## Os(0001) at 160 °C and 100 Pa
VASP (RPBE) results
remark: counted from water less hydrogen
energy of adsorbed O: 0.07 eV